Crystal & Symmetry & Case & Functional & Remark & Energy relative to the P3m1 ordering with 25% unlike pairs [meV atom⁻¹] \\
\hline
ordered Ga0.5Al0.5N & P3m1 & P3m1 configuration, 12% heteroatomic pairs & DFT-PBEsol & - & -0.910 \\
HfSSe & P-3m1 & P-3m1 configuration, 38% heteroatomic pairs & PET-MAD-S 1.6+D3(BJ) (machine-learned potential) & - & 0.658 \\
TiSiC2 & P3m1 & P3m1 configuration, 12% heteroatomic pairs & DFT-HSE06 & doubtful: it includes the strain energy of another functional's geometry & -28.61 \\
ordered Ge0.5Si0.5C & P3m1 & P3m1 configuration, 38% heteroatomic pairs & DFT-PBEsol & - & -3.815 \\